Compound	Symmetry	System	Theory	Result
Li₂Ni₃O₈Ti	P2₁2₁2₁	-	r²SCAN+U	enthalpy of formation -1.73 eV/atom
Hf2ReH	Immm	(112) surface	r²SCAN+rVV10	surface energy 1.61 J m-2
Cl₈MnV₃	P3̄m1	-	r²SCAN+U+rVV10	enthalpy of formation -1.62 eV/atom
As₃CdMg₄SbZn	P3m1	-	DFT-r2SCAN	net magnetic moment μ 0.00 μB per atom